DFT results

| Formula | Case | Functional | Remark | Result |
|---|---|---|---|---|
| 3C polytype of SiC (F-43m) with gallium substituting for 3.12% of the carbon at a dopant density of 1.5×10²¹ cm⁻³ | periodic neutral impurities, r2SCAN lattice of the undoped host, spin-orbit coupling neglected | TASK on r2SCAN geometries | not checked against measurements | ΔE_CBM (doped minus undoped, host cores aligned) 0.038 eV; spectral weight retained by the conduction band edge 96 %; Ga character of the CBM 3.2 %; conduction band edge spin splitting (minority minus majority) 0.018 eV |
| zinc-blende SiC (3C, F-43m) containing 7.6×10²⁰ B atoms/cm³ in place of 1.56% of the C atoms | periodic neutral impurities, r2SCAN lattice of the undoped host, spin-orbit coupling neglected | TASK on r2SCAN geometries | not checked against measurements; its carriers are neither clearly free nor bound | ΔE_CBM (doped minus undoped, host cores aligned) 0.034 eV; spectral weight retained by the conduction band edge 100 %; B character of the CBM 0.5 %; conduction band edge spin splitting (minority minus majority) 0.002 eV |